Computed values

At the BLYP level, the (11-20) surface of FeCo2Ni [R3m] (6.2 Å film) (remark: doubtful: it includes the strain energy of another functional's geometry) shows a surface energy per unit area of 2.02 J m-2.

According to r2SCAN+SOC, the (101) surface of U2N2Te [I4/mmm] (7.3 Å film) (remark: doubtful: it includes the strain energy of another functional's geometry) has a surface energy per unit area of 1.10 J m-2.

According to MACE-MPA-0 (machine-learned potential), the (10-10) facet of hexagonal ZrNi<sub>2</sub>Si [P6<sub>3</sub>/mmc, #194] (slab thickness = 10.2 Å) has a surface energy per unit area of 2.42 J m-2.

According to HSE06, the (11-20) facet of hexagonal Ni<sub>3</sub>GeSi [P-6m2, #187] (slab thickness = 11.4 Å) (remark: doubtful: it includes the strain energy of another functional's geometry) has a surface energy per unit area of 1.69 J m-2.

According to LDA, the (11-20) facet of hexagonal NaGeP [P6<sub>3</sub>mc, #186] (slab thickness = 7.2 Å) (remark: doubtful: it includes the strain energy of another functional's geometry) has a surface energy per unit area of 0.86 J m-2.

According to HSE06, the (110) facet of cubic MgLaCuZn [F-43m, #216] (slab thickness = 9.7 Å) (remark: doubtful: it includes the strain energy of another functional's geometry) has a surface energy per unit area of 0.96 J m-2.

At the PBEsol level, the (110) facet of tetragonal In<sub>2</sub>GeSTe<sub>2</sub> [I4mm, #107] (slab thickness = 11.8 Å) shows a surface energy per unit area of 0.20 J m-2.

According to HSE06, the (100) facet of tetragonal NiCu<sub>2</sub>Al [I4/mmm, #139] (slab thickness = 5.3 Å) (remark: doubtful: it includes the strain energy of another functional's geometry) has a surface energy per unit area of 1.77 J m-2.